{"compound": "MnP-type PtSi(010) with one adsorbed N atom per cell", "system": "134 Å² surface cell", "method": "r2SCAN + Boltzmann transport", "remark": "this method missed its lab check on pure metals", "diffuseness 1 - p of electron scattering (share of drift momentum lost, 0 if specular)": 0.702, "added resistivity times thickness per surface of a thick film (averaged over current directions) [μΩ cm nm]": 20.42, "added resistivity times thickness per surface of a thick film (current along [100]) [μΩ cm nm]": 20.37, "added resistivity times thickness per surface of a thick film (current along [001]) [μΩ cm nm]": 20.47, "diffuse-scattering cross-section per defect [Å²]": 52.8, "rise in resistivity times thickness over the clean surface's, scaled to one defect per nm² [μΩ cm nm]": 15.36}